NbW2Mo3 (space group Cmmm), (010) surface, 9.5 Å film | r²SCAN | average distance from each atom to its closest neighbor: 2.658 Å | film thickness measured between the outermost atomic centers: 7.705 Å | minimum nearest-neighbour distance: 2.619 Å
Ga<sub>2</sub>Al<sub>2</sub>PAs<sub>3</sub> (space group #42), point defect V<sub>Al</sub><sup>×</sup>, 40-site supercell, all Δμ = 0 relative to the elemental phases | r²SCAN | defect formation enthalpy ΔH<sub>f</sub>: 4.79 eV
HfZrMoRh (space group #216) | r²SCAN | a: 6.558 Å
KHfO<sub>3</sub> (space group #12), point defect V<sub>O</sub><sup>×</sup> (3-fold site), 40-site supercell, all Δμ = 0 relative to the elemental phases | r²SCAN (remark: doubtful) | defect formation enthalpy ΔH<sub>f</sub>: 6.94 eV